Computed values

When the neutral magnesium vacancy (8-fold site) in Mg6IrBi2 (space group P31m, no. 157) (27-atom cell) is calculated with r2SCAN, the density of states within about 0.4 eV of the Fermi level is 0.299 states/eV per atom.
We ran PBEsol on V2TiMoO8 (space group Immm, no. 71) and found that its density of states within about 0.4 eV of the Fermi level is 0.544 states/eV per atom, its spin polarisation near the Fermi level is 50.30 % and its largest spin moment on one atom is 1.038 μB.